First-principles data

Crystal	Symmetry	System	Method	Computed min. direct gap [eV]
Na6AsPS8	Pm, monoclinic	uniaxial strain ∥ [001]: +2%, transverse dimensions constant	HSE06 hybrid DFT	3.407